DFT results

1. Hf3Co2Ga4 (space group P3), neutral V_Co center (next to 3 Ga and 6 Hf), 27-atom supercell, referenced to the pure elements: r²SCAN formation energy 1.6 eV
2. Ca3RhSn3 (110) (space group C2/m), 8.4 Å thick layer: rVV10 work function 2.8 eV
3. shandite-type Pd3Tl2S2: PBEsol+DMFT largest lasting moment of a d shell in the paramagnet 0.053 μB, largest instantaneous moment of a d shell 0.802 μB, mass enhancement of the quasiparticles 1.053
4. TiWP2 (space group P-3m1): SevenNet-l3i5 (machine-learned potential) formation energy -0.8 eV/atom